Relaxed structures from a DFT study of interstitial N at the C core of the 90° Shockley partial in SiC (F-43m)

They can include metastable forms and reference structures, such as a clean host or a free molecule. Learned potentials proposed many of the starting structures, and made any amorphous part.

The defect in the dipole's cell (C288NSi288, charge +3), relaxed in r2SCAN:
577
Lattice="15.0888 -15.1411 0.0158 16.9147 15.1411 -0.0209 0 0 12.3218" pbc="T T T"
C 12.053 -10.42 0.011
Si 13.837 -9.779 0.009
C 8.441 -7.893 0.017
C 13.823 -7.885 0.006
Si 15.607 -7.254 0.005
C 15.643 -5.363 0.004
C 20.932 -5.369 0.005
Si 22.706 -4.778 0.024
Si 6.603 -4.71 0.01
Si 17.43 -4.732 0.004
C 22.765 -2.878 0.029
C 27.857 -2.917 0.004
C 6.531 -2.81 0.005
C 12.184 -2.826 0.002
C 17.532 -2.842 0
Si 2.886 -2.204 0.007
Si 14.024 -2.204 0.003
Si 19.323 -2.214 0.003
C 2.64 -0.311 0.02
C 14.271 -0.316 0.004
Si 6.045 0.375 0.026
C 27.266 2.145 0.011
C 16.264 2.211 -0.002
C 21.653 2.165 -0.006
Si 18.066 2.847 -0.002
Si 29.049 2.827 -0.005
Si 12.821 2.904 -0.004
C 18.147 4.734 0
C 23.541 4.671 0.028
C 12.861 4.764 0.001
Si 25.347 5.319 0.007
Si 14.628 5.38 -0.001
Si 19.944 5.356 0.005
C 9.341 7.251 -0.008
C 14.637 7.255 0
C 19.966 7.252 0
Si 11.107 7.86 0.01
Si 16.403 7.888 -0.004
Si 21.756 7.879 0.004
C 11.085 9.728 0.031
C 16.369 9.774 -0.009
C 21.735 9.784 -0.006
Si 12.838 10.355 -0.002
Si 18.134 10.406 -0.011
Si 10.928 0.506 0.108
Si 23.515 2.753 0.081
Si 24.545 -2.296 0.171
C 25.157 -0.481 0.769
Si 8.78 0.518 1.199
C 26.66 -0.501 1.38
C 13.061 -12.938 1.546
Si 14.82 -12.293 1.549
C 14.741 -10.406 1.548
C 20.032 -10.363 1.531
Si 16.506 -9.767 1.546
C 11.13 -7.891 1.548
C 16.492 -7.882 1.545
C 21.778 -7.876 1.537
Si 12.929 -7.258 1.548
Si 23.549 -7.287 1.547
Si 18.261 -7.247 1.544
C 12.964 -5.355 1.547
C 18.292 -5.365 1.543
C 7.55 -5.306 1.547
Si 9.365 -4.676 1.512
Si 14.769 -4.733 1.546
Si 20.065 -4.749 1.546
C 20.146 -2.864 1.54
C 14.87 -2.838 1.547
C 9.404 -2.738 1.459
Si 11.32 -2.167 1.527
Si 16.685 -2.205 1.542
C 22.164 -0.379 1.507
C 16.903 -0.317 1.534
Si 18.715 0.319 1.52
Si 30.202 0.311 1.514
C 3.264 2.231 1.532
C 13.633 2.222 1.538
C 18.938 2.204 1.536
C 8.443 2.321 1.472
Si 20.771 2.819 1.55
Si 4.979 2.914 1.514
Si 15.417 2.855 1.539
Si 10.199 2.955 1.529
C 15.489 4.737 1.539
C 20.836 4.715 1.547
C 26.242 4.661 1.541
C 10.216 4.798 1.536
Si 6.696 5.412 1.509
Si 11.989 5.386 1.539
Si 17.271 5.371 1.539
C 11.99 7.246 1.546
C 22.666 7.247 1.548
C 17.29 7.26 1.538
Si 13.752 7.872 1.54
Si 19.071 7.89 1.538
C 13.722 9.747 1.54
C 19.045 9.786 1.533
Si 15.473 10.392 1.532
Si 20.824 10.422 1.533
C 15.387 12.278 1.52
Si 17.125 12.926 1.52
C 16.917 14.819 1.515
Si 11.132 -9.808 1.553
Si 7.544 -7.242 1.559
C 23.548 -5.439 1.554
Si 25.301 -4.838 1.615
C 3.833 -2.818 1.553
Si 21.919 -2.268 1.561
Si 26.996 -2.343 1.567
Si 5.613 -2.16 1.565
C 5.34 -0.266 1.607
C 11.708 -0.297 1.584
Si 3.475 0.349 1.559
Si 13.482 0.34 1.553
Si 26.272 2.728 1.561
Si 22.647 5.327 1.569
C 25.282 -2.997 1.702
C 24.369 2.113 1.664
Si 23.91 0.243 1.921
C 9.082 -0.28 2.93
Si 8.589 -2.124 3.033
C 29.319 -0.339 3.015
Si 21.325 0.274 3.035
Si 27.457 0.263 2.972
Si 7.578 2.961 3.021
C 7.579 4.805 3.045
C 15.721 -12.926 3.088
Si 17.464 -12.279 3.09
C 12.054 -10.423 3.089
C 17.397 -10.399 3.086
Si 13.836 -9.781 3.087
Si 19.148 -9.754 3.081
C 8.441 -7.889 3.096
C 13.824 -7.887 3.086
C 19.133 -7.885 3.082
Si 15.607 -7.256 3.085
Si 20.895 -7.269 3.08
Si 10.236 -7.239 3.085
C 15.644 -5.365 3.084
C 20.905 -5.413 3.083
C 10.255 -5.308 3.073
Si 22.671 -4.845 3.088
Si 6.653 -4.654 3.093
Si 12.078 -4.712 3.086
Si 17.429 -4.735 3.083
C 22.678 -3.019 3.084
C 27.876 -2.919 3.1
C 12.154 -2.807 3.094
C 17.528 -2.846 3.08
C 6.65 -2.677 3.09
Si 2.878 -2.205 3.087
Si 14.013 -2.198 3.089
Si 19.317 -2.221 3.079
C 2.643 -0.31 3.087
C 14.264 -0.31 3.106
C 19.528 -0.332 3.061
Si 0.834 0.326 3.072
Si 16.079 0.329 3.086
Si 10.86 0.36 3.101
C 11.009 2.242 3.063
C 16.267 2.213 3.079
C 21.645 2.16 3.102
C 27.256 2.161 3.066
C 5.827 2.346 3.066
Si 18.07 2.849 3.078
Si 29.042 2.821 3.061
Si 12.787 2.862 3.075
C 12.843 4.736 3.078
C 18.15 4.739 3.079
C 23.541 4.684 3.13
Si 25.351 5.325 3.088
Si 9.342 5.407 3.072
Si 14.618 5.366 3.079
Si 19.948 5.364 3.085
C 14.631 7.244 3.079
C 9.34 7.255 3.078
C 19.974 7.266 3.079
Si 11.113 7.845 3.093
Si 16.399 7.882 3.077
Si 21.77 7.899 3.084
C 11.102 9.694 3.114
C 16.367 9.769 3.072
C 21.765 9.825 3.074
Si 12.842 10.348 3.088
Si 18.131 10.403 3.071
C 18.039 12.294 3.062
Si 14.489 12.911 3.054
Si 24.362 -2.351 3.247
Si 5.99 0.507 3.184
Si 23.524 2.768 3.189
C 23.831 -0.516 3.733
Si 8.127 0.523 4.285
C 22.295 -0.501 4.413
C 26.768 -0.386 4.527
C 13.047 -12.94 4.623
Si 14.813 -12.298 4.627
C 14.737 -10.409 4.628
C 20.032 -10.362 4.629
Si 11.152 -9.784 4.629
Si 16.503 -9.771 4.627
C 11.14 -7.877 4.624
C 16.489 -7.886 4.625
C 21.779 -7.876 4.62
Si 12.935 -7.252 4.625
Si 18.258 -7.252 4.622
Si 23.549 -7.281 4.633
Si 7.543 -7.242 4.637
C 12.969 -5.353 4.622
C 18.287 -5.374 4.623
C 23.55 -5.428 4.637
C 7.55 -5.308 4.633
Si 20.059 -4.765 4.62
Si 9.363 -4.677 4.626
Si 14.772 -4.732 4.623
C 20.133 -2.89 4.619
C 3.819 -2.831 4.623
C 14.875 -2.84 4.623
C 9.399 -2.74 4.626
Si 21.904 -2.329 4.605
Si 26.981 -2.279 4.614
Si 5.589 -2.165 4.627
Si 16.688 -2.205 4.62
C 16.912 -0.317 4.619
Si 3.428 0.347 4.638
Si 13.432 0.345 4.646
Si 18.717 0.321 4.602
Si 30.173 0.309 4.573
C 3.259 2.231 4.619
C 13.624 2.223 4.62
C 18.932 2.208 4.618
C 8.434 2.323 4.558
Si 20.759 2.828 4.62
Si 26.347 2.807 4.634
Si 4.979 2.917 4.622
Si 10.193 2.916 4.597
Si 15.415 2.853 4.618
C 15.487 4.736 4.62
C 20.831 4.723 4.627
C 26.281 4.708 4.621
C 10.213 4.772 4.608
Si 22.641 5.34 4.648
Si 6.697 5.409 4.596
Si 11.985 5.372 4.621
Si 17.27 5.369 4.619
C 11.991 7.231 4.628
C 17.289 7.257 4.619
C 22.663 7.256 4.63
Si 13.753 7.864 4.622
Si 19.07 7.886 4.62
C 13.728 9.735 4.62
C 19.042 9.781 4.613
Si 15.473 10.393 4.611
Si 20.82 10.414 4.613
C 15.389 12.283 4.599
Si 17.125 12.928 4.6
C 16.909 14.822 4.585
Si 25.312 -4.837 4.662
C 25.296 -2.988 4.701
Si 11.29 -2.166 4.651
C 5.206 -0.288 4.675
C 11.564 -0.275 4.691
C 24.562 2.138 4.731
Si 25.021 0.253 4.899
C 7.826 -0.29 6
Si 21.473 0.27 6.031
C 27.866 -2.923 6.149
Si 8.325 -2.158 6.107
Si 19.328 -2.219 6.148
C 19.607 -0.335 6.099
C 29.375 -0.343 6.124
Si 27.58 0.258 6.072
C 21.675 2.162 6.132
C 5.873 2.259 6.147
Si 7.581 2.947 6.109
C 7.577 4.795 6.131
Si 9.343 5.395 6.148
C 18.042 12.299 6.146
Si 14.489 12.905 6.135
C 15.715 -12.927 6.17
Si 17.459 -12.278 6.172
C 12.056 -10.419 6.171
C 17.397 -10.396 6.167
Si 13.837 -9.779 6.17
Si 19.146 -9.737 6.162
C 8.442 -7.89 6.177
C 13.823 -7.884 6.167
C 19.139 -7.867 6.163
Si 15.607 -7.254 6.166
Si 10.24 -7.25 6.165
Si 20.906 -7.25 6.16
C 15.643 -5.363 6.166
C 20.93 -5.377 6.163
C 10.27 -5.334 6.154
Si 22.703 -4.787 6.173
Si 6.603 -4.709 6.172
Si 12.088 -4.723 6.163
Si 17.43 -4.733 6.162
C 22.762 -2.902 6.171
C 6.531 -2.81 6.167
C 12.185 -2.825 6.164
C 17.532 -2.843 6.16
Si 2.885 -2.204 6.171
Si 14.025 -2.203 6.164
C 2.639 -0.311 6.185
C 14.272 -0.315 6.167
Si 0.818 0.325 6.162
Si 16.078 0.326 6.154
Si 6.045 0.374 6.188
C 16.265 2.212 6.159
C 27.273 2.151 6.161
C 11.055 2.343 6.154
Si 18.068 2.847 6.155
Si 23.536 2.755 6.207
Si 29.049 2.827 6.153
Si 12.82 2.904 6.159
C 18.147 4.735 6.162
C 23.546 4.675 6.186
C 12.86 4.764 6.164
Si 25.351 5.323 6.163
Si 14.627 5.38 6.162
Si 19.944 5.356 6.165
C 9.341 7.246 6.155
C 14.636 7.254 6.164
C 19.965 7.252 6.163
Si 11.111 7.843 6.168
Si 16.402 7.888 6.159
Si 21.755 7.88 6.168
C 11.096 9.699 6.183
C 16.369 9.775 6.155
C 21.734 9.785 6.157
Si 12.84 10.348 6.154
Si 18.133 10.407 6.153
Si 24.54 -2.345 6.27
Si 10.927 0.506 6.271
C 25.081 -0.533 6.646
Si 8.78 0.518 7.36
C 26.592 -0.505 7.452
C 9.404 -2.739 7.62
C 22.15 -0.367 7.624
C 8.443 2.321 7.634
C 13.055 -12.939 7.708
Si 14.816 -12.294 7.711
C 14.74 -10.407 7.709
C 20.032 -10.362 7.693
Si 11.131 -9.812 7.712
Si 16.505 -9.768 7.708
C 11.129 -7.894 7.708
C 16.493 -7.882 7.706
C 21.777 -7.875 7.699
Si 12.929 -7.259 7.709
Si 23.546 -7.287 7.709
Si 7.544 -7.245 7.72
Si 18.262 -7.246 7.703
C 12.964 -5.355 7.709
C 18.294 -5.364 7.703
C 23.546 -5.436 7.714
C 7.55 -5.308 7.708
Si 9.365 -4.677 7.673
Si 14.77 -4.733 7.707
Si 20.068 -4.747 7.7
C 20.154 -2.862 7.695
C 3.832 -2.818 7.715
C 14.873 -2.838 7.709
Si 21.926 -2.261 7.69
Si 26.992 -2.334 7.686
Si 5.613 -2.16 7.728
Si 11.321 -2.167 7.689
Si 16.69 -2.206 7.699
C 11.709 -0.297 7.746
C 16.92 -0.318 7.688
Si 3.474 0.349 7.721
Si 13.483 0.34 7.715
Si 18.741 0.315 7.657
Si 30.173 0.31 7.675
C 3.264 2.231 7.694
C 13.634 2.223 7.7
C 18.947 2.199 7.689
Si 26.274 2.716 7.702
Si 20.78 2.808 7.689
Si 4.979 2.915 7.675
Si 15.418 2.855 7.7
Si 10.198 2.955 7.691
C 15.489 4.738 7.702
C 20.841 4.706 7.704
C 26.241 4.653 7.697
C 10.216 4.798 7.699
Si 22.65 5.318 7.726
Si 6.695 5.412 7.671
Si 11.989 5.385 7.704
Si 17.271 5.37 7.701
C 11.989 7.245 7.713
C 22.667 7.241 7.71
C 17.29 7.259 7.7
Si 13.75 7.875 7.704
Si 19.071 7.888 7.7
C 13.718 9.751 7.704
C 19.045 9.785 7.696
Si 15.469 10.395 7.694
Si 20.824 10.422 7.696
C 15.38 12.281 7.683
Si 17.119 12.928 7.683
C 16.9 14.82 7.679
Si 25.311 -4.869 7.751
C 25.305 -3.038 7.792
C 5.34 -0.266 7.769
Si 23.932 0.211 7.808
C 24.375 2.073 7.797
C 9.082 -0.281 9.091
Si 27.371 0.253 9.139
C 15.72 -12.925 9.25
C 12.048 -10.43 9.25
C 17.398 -10.397 9.247
Si 13.833 -9.785 9.248
Si 19.149 -9.75 9.242
C 13.823 -7.89 9.247
C 19.137 -7.878 9.243
Si 15.607 -7.256 9.245
Si 20.899 -7.26 9.24
Si 10.235 -7.244 9.245
C 15.646 -5.365 9.245
C 20.912 -5.395 9.244
C 10.255 -5.311 9.234
Si 22.678 -4.824 9.247
Si 12.078 -4.713 9.247
Si 17.431 -4.734 9.242
C 22.713 -2.964 9.242
C 17.534 -2.845 9.241
Si 2.875 -2.205 9.248
Si 14.015 -2.198 9.249
Si 19.322 -2.22 9.23
Si 8.588 -2.125 9.194
C 2.639 -0.309 9.247
C 19.535 -0.334 9.219
C 29.27 -0.338 9.178
Si 0.828 0.326 9.231
Si 16.088 0.327 9.241
Si 21.311 0.281 9.15
C 11.009 2.242 9.224
C 16.271 2.211 9.237
C 27.236 2.151 9.223
C 5.828 2.348 9.227
Si 18.075 2.844 9.233
Si 29.033 2.812 9.22
Si 12.787 2.863 9.237
Si 7.578 2.962 9.182
C 12.843 4.738 9.242
C 18.153 4.734 9.238
C 7.579 4.808 9.207
Si 25.35 5.312 9.245
Si 9.342 5.41 9.234
Si 14.618 5.367 9.241
Si 19.95 5.357 9.243
C 14.629 7.246 9.242
C 9.339 7.261 9.241
C 19.976 7.261 9.239
Si 16.398 7.883 9.239
Si 21.771 7.894 9.245
C 16.365 9.77 9.234
C 21.765 9.821 9.235
Si 12.833 10.362 9.248
Si 18.129 10.404 9.232
C 18.036 12.295 9.223
Si 14.473 12.917 9.214
Si 17.464 -12.278 9.251
C 8.44 -7.899 9.257
Si 6.653 -4.656 9.254
C 27.85 -2.895 9.255
C 12.155 -2.808 9.255
C 6.65 -2.679 9.252
Si 24.457 -2.414 9.292
N 24.237 -0.643 9.309
C 14.271 -0.311 9.264
Si 10.861 0.36 9.262
Si 5.991 0.508 9.345
C 21.641 2.15 9.263
Si 23.52 2.732 9.33
C 23.544 4.655 9.286
Si 11.11 7.852 9.259
C 11.093 9.707 9.28
Si 8.129 0.524 10.446
C 23.596 -0.359 10.509
C 22.187 -0.398 10.694
Si 30.161 0.308 10.728
C 8.435 2.325 10.719
C 16.901 14.823 10.741
C 13.04 -12.942 10.783
Si 14.81 -12.298 10.787
C 14.736 -10.409 10.789
C 20.033 -10.358 10.79
Si 11.148 -9.792 10.791
Si 16.503 -9.77 10.787
C 11.137 -7.883 10.785
C 16.491 -7.883 10.787
C 21.781 -7.868 10.781
Si 12.933 -7.255 10.786
Si 23.549 -7.27 10.795
Si 7.543 -7.248 10.797
Si 18.261 -7.248 10.783
C 12.968 -5.355 10.783
C 18.292 -5.365 10.784
C 23.546 -5.41 10.8
C 7.55 -5.312 10.793
Si 20.066 -4.758 10.785
Si 25.302 -4.809 10.833
Si 9.363 -4.68 10.787
Si 14.772 -4.733 10.784
C 20.146 -2.867 10.782
C 3.819 -2.832 10.782
C 14.876 -2.841 10.784
C 9.399 -2.741 10.787
Si 21.92 -2.347 10.783
Si 26.974 -2.265 10.796
Si 5.589 -2.165 10.787
Si 11.29 -2.167 10.811
Si 16.689 -2.206 10.781
C 26.729 -0.379 10.762
C 5.207 -0.288 10.834
C 16.915 -0.319 10.78
Si 3.428 0.348 10.796
Si 13.435 0.344 10.804
Si 18.716 0.321 10.769
C 3.26 2.233 10.779
C 13.626 2.222 10.78
C 18.932 2.205 10.779
Si 20.754 2.822 10.788
Si 26.347 2.791 10.792
Si 4.98 2.92 10.783
Si 10.194 2.918 10.757
Si 15.417 2.851 10.777
C 15.488 4.735 10.78
C 20.832 4.716 10.788
C 26.271 4.693 10.784
C 10.213 4.775 10.769
Si 22.642 5.327 10.807
Si 6.698 5.414 10.757
Si 11.984 5.378 10.783
Si 17.271 5.367 10.779
C 11.988 7.24 10.793
C 22.664 7.246 10.788
C 17.29 7.256 10.778
Si 13.751 7.87 10.782
Si 19.07 7.884 10.779
C 13.721 9.744 10.781
C 19.042 9.779 10.772
Si 15.469 10.395 10.771
Si 20.82 10.413 10.773
C 15.379 12.285 10.758
Si 17.119 12.929 10.759
C 25.272 -2.931 10.867
C 11.566 -0.275 10.85
C 24.541 2.108 10.911
Si 25.07 0.284 11.39
C 7.827 -0.29 12.16
C 15.716 -12.927 12.328
Si 17.46 -12.277 12.331
C 17.398 -10.394 12.328
Si 19.148 -9.735 12.323
C 19.14 -7.864 12.324
Si 10.239 -7.252 12.327
Si 20.908 -7.246 12.323
C 10.269 -5.335 12.315
Si 12.087 -4.724 12.324
Si 8.325 -2.159 12.267
C 19.57 -0.328 12.295
C 29.394 -0.345 12.292
Si 0.821 0.325 12.317
Si 16.076 0.326 12.316
Si 21.392 0.285 12.304
Si 27.615 0.251 12.278
C 5.874 2.26 12.307
C 11.056 2.343 12.314
Si 7.582 2.949 12.269
C 7.578 4.797 12.291
Si 9.344 5.398 12.307
C 18.043 12.299 12.303
Si 14.488 12.902 12.302
